{"compound": "trigonal Ga₂Mg₂Te₅", "space_group": "#164", "method": "rev-vdW-DF2", "density ρ [g cm⁻³]": 5.05, "formation energy with respect to competing phases [meV atom⁻¹]": 23, "total DOS at the Fermi energy [per eV per atom]": 0.01}
{"compound": "NiAs-type TiSb", "method": "r2SCAN meta-GGA", "density ρ [g cm⁻³]": 6.38, "formation energy with respect to competing phases [meV atom⁻¹]": -54, "cohesive energy of the solid [eV per atom]": 4.16, "total DOS at the Fermi energy [per eV per atom]": 0.77}
{"compound": "tetragonal Ta₄GeB (110)", "space_group": "#124", "method": "r2SCAN meta-GGA", "surface energy σ [J m-2]": 2.89}
{"compound": "hexagonal Y2O2S", "space_group": "P-3m1", "system": "(01-11) surface", "method": "r²SCAN+rVV10", "surface energy σ [J m-2]": 0.98}
{"compound": "orthorhombic Ti₂ErNaO₆ (001)", "space_group": "#26", "method": "r²SCAN+rVV10", "remark": "may be polar", "surface energy σ [J m-2]": 1.85}
{"compound": "orthorhombic Ga₂PbO₄", "space_group": "#40", "method": "r²SCAN+rVV10", "bulk elastic modulus [GPa]": 71}
{"compound": "MgFeP", "space_group": "P4/nmm", "method": "r2SCAN meta-GGA", "maximum local magnetic moment [Bohr magnetons]": 2.81, "J_s [T]": 0.00, "absolute spin polarisation at the Fermi level [%]": 0.00, "FM stabilisation energy against the most favourable competing order [meV per magnetic atom]": -17}
{"compound": "rhombohedral InScF₆", "space_group": "#148", "method": "r2SCAN meta-GGA", "lattice thermal conductivity κ_a at room temperature from r2SCAN BTE calculations [W/(m·K)]": 2.81, "b-axis lattice thermal conductivity at room temperature from the Boltzmann transport equation with r2SCAN [W/(m·K)]": 2.81, "c-axis lattice thermal conductivity at room temperature from the Boltzmann transport equation with r2SCAN [W/(m·K)]": 3.95, "phonon mean free path at 50% cumulative lattice thermal conductivity at room temperature (BTE, r2SCAN) [nm]": 9.3, "κ_L (avg., isotopically pure, 300 K, r2SCAN-BTE) [W/(m·K)]": 3.19, "four-phonon contribution to the total scattering rate of heat-carrying phonons at room temperature (BTE, r2SCAN) [%]": 17.8}
{"compound": "MgZr(BO3)2", "space_group": "R-3", "method": "Boltzmann equation in the hybrid HSE06", "fractional contribution of the wave-like channel to κ_ph at room temperature (BTE, HSE06 force constants) [%]": 3.47, "κ_L,max/κ_L,min at room temperature (HSE06, BTE)": 1.36, "lowest directional lattice thermal conductivity at room temperature from the Boltzmann transport equation with HSE06 [W/(m·K)]": 7.00, "average phonon linewidth-to-frequency ratio at room temperature from the Boltzmann transport equation with HSE06 [%]": 1.30, "direction-averaged lattice thermal conductivity κ_lat at room temperature from the HSE06 phonon BTE [W/(m·K)]": 8.70, "directionally averaged HSE06 κ_L at room temperature with 20 nm grains [W/(m·K)]": 3.95}
{"compound": "zinc-blende GaSb", "space_group": "F-43m", "method": "r2SCAN meta-GGA", "density ρ [g cm⁻³]": 5.52, "formation energy with respect to competing phases [meV atom⁻¹]": -235, "cohesive energy of the solid [eV per atom]": 2.93, "experimental value": "density = 5.619 g/cm³ (sphalerite), cohesive energy = 139 kcal/mol (four-coordinate structure)"}
{"compound": "monoclinic RhNi₃Si₄", "space_group": "#6", "method": "r2SCAN meta-GGA", "magnetic moment [μB per atom]": 0.00}
{"compound": "CsCl-type GaIr", "space_group": "#221", "method": "time-dependent r²SCAN", "energy of the dominant peak in the electron energy-loss spectrum from time-dependent DFT [eV]": 24.5}
{"compound": "orthorhombic IOF₃", "space_group": "#19", "method": "r²SCAN+D4", "atomic volume [Å^3/atom]": 15.3}
{"compound": "tetragonal BeGeP₂", "space_group": "#122", "method": "HSE06 hybrid DFT", "theoretical lowest direct bandgap [eV]": 1.93}
{"compound": "K2Cd3SnP4", "space_group": "Cm", "system": "(100) surface", "method": "r2SCAN meta-GGA", "surface energy σ [J m-2]": 0.44}
{"compound": "tetragonal InMg₂LiTe₄ (101)", "space_group": "#121", "method": "r²SCAN+rVV10", "surface energy σ [J m-2]": 0.51}